Q: What does HISS give for a near-interface V_O–N defect in the o-Hf0.5Zr0.5O2(100)/a-Al2O3 stack (0.7 Å into the a-Al2O3 from interface 1) (remark: one site in one model; the defect moves or rebonds away from this site; includes a wider rearrangement of the stack; the same calculation in HSE06 missed its lab check)?
A: The defect charge transition energy (+2/+1) above the valence band edge of orthorhombic Hf0.5Zr0.5O2 is 2.51 eV and the defect charge transition energy (+1/-1) above the valence band edge of orthorhombic Hf0.5Zr0.5O2 is 3.31 eV.